Simulation summary

At the the study of a defect (r2SCAN, against HSE06's band edges) level, an O vacancy (V$_{O}$) in Al$_2$GeO$_5$ (Pnnm) shows a mid-gap defect formation enthalpy ΔH$_f$(V_O) under extreme oxygen-poor growth conditions of 1.01 eV.
At the the study of a defect (r2SCAN, against HSE06's band edges) level, O vacancy in HfZrO4 (Pc) shows a mid-gap defect formation enthalpy ΔH$_f$(V_O) under extreme oxygen-poor growth conditions of -0.78 eV.
At the the study of a defect (r2SCAN, against HSE06's band edges, with one trapped carrier's self-interaction removed) level, an O vacancy (V$_{O}$) in strontium metatantalate (Pnma) shows a mid-gap defect formation enthalpy ΔH$_f$(V_O) under extreme oxygen-poor growth conditions of -1.45 eV.
According to the study of a defect (r2SCAN, against HSE06's band edges), an O vacancy (V$_{O}$) in CaY$_2$O$_4$ (Pnma) has a mid-gap defect formation enthalpy ΔH$_f$(V_O) under extreme oxygen-poor growth conditions of -1.78 eV.
At the the study of a defect (r2SCAN, against HSE06's band edges) level, an O vacancy (V$_{O}$) in ordered Ba$_{0.5}$Sr$_{0.5}$ZrO$_3$ (Pmn2$_1$) shows a mid-gap defect formation enthalpy ΔH$_f$(V_O) under extreme oxygen-poor growth conditions of -1.96 eV.
According to the study of a defect (r2SCAN, against HSE06's band edges, with one trapped carrier's self-interaction removed), an O vacancy (V$_{O}$) in lithium indium oxide (Pmm2) has a mid-gap defect formation enthalpy ΔH$_f$(V_O) under extreme oxygen-poor growth conditions of -1.01 eV.
At the the study of a defect (r2SCAN, against HSE06's band edges) level, an O vacancy (V$_{O}$) in ordered Ba$_{0.5}$Ca$_{0.5}$ZrO$_3$ (Pmn2$_1$) shows a mid-gap defect formation enthalpy ΔH$_f$(V_O) under extreme oxygen-poor growth conditions of -1.60 eV.
At the the study of a defect (r2SCAN, against HSE06's band edges) level, O vacancy in YInO3 (P63cm) shows a mid-gap defect formation enthalpy ΔH$_f$(V_O) under extreme oxygen-poor growth conditions of -0.27 eV.
At the the study of a defect (r2SCAN, against HSE06's band edges) level, an O vacancy (V$_{O}$) in scandium aluminate (C2/m) shows a mid-gap defect formation enthalpy ΔH$_f$(V_O) under extreme oxygen-poor growth conditions of 0.72 eV.
At the the study of a defect (r2SCAN, against HSE06's band edges) level, an O vacancy (V$_{O}$) in pyrochlore yttrium hafnate shows a mid-gap defect formation enthalpy ΔH$_f$(V_O) under extreme oxygen-poor growth conditions of -2.56 eV.
At the the study of a defect (r2SCAN, against HSE06's band edges, with one trapped carrier's self-interaction removed) level, O vacancy in LaNbO4 (P21/c) shows a mid-gap defect formation enthalpy ΔH$_f$(V_O) under extreme oxygen-poor growth conditions of -1.22 eV.
At the the study of a defect (r2SCAN, against HSE06's band edges) level, an O vacancy (V$_{O}$) in La$_5$Y$_3$O$_{12}$ (P1) shows a mid-gap defect formation enthalpy ΔH$_f$(V_O) under extreme oxygen-poor growth conditions of -1.16 eV.
At the the study of a defect (r2SCAN, against HSE06's band edges) level, an O vacancy (V$_{O}$) in ZrSn$_2$O$_6$ (P$\bar{3}$1m) shows a mid-gap defect formation enthalpy ΔH$_f$(V_O) under extreme oxygen-poor growth conditions of 1.36 eV.
At the the study of a defect (r2SCAN, against HSE06's band edges) level, an O vacancy (V$_{O}$) in lithium zirconate (Fddd) shows a mid-gap defect formation enthalpy ΔH$_f$(V_O) under extreme oxygen-poor growth conditions of -1.53 eV.
According to the study of a defect (r2SCAN, against HSE06's band edges), an O vacancy (V$_{O}$) in La$_3$Al$_5$O$_{12}$ garnet has a mid-gap defect formation enthalpy ΔH$_f$(V_O) under extreme oxygen-poor growth conditions of -0.51 eV.
According to the study of a defect (r2SCAN, against HSE06's band edges), an O vacancy (V$_{O}$) in MgSc$_2$O$_4$ (Fd$\bar{3}$m) has a mid-gap defect formation enthalpy ΔH$_f$(V_O) under extreme oxygen-poor growth conditions of -0.43 eV.